compound  symmetry  case  method  electronic density of states near the Fermi level (within about 0.4 eV) [states/eV per atom]
Co7Ti4Ge6  Im-3m, no. 229  Ga(Ge) center, 1 in 12  HSE06  0.545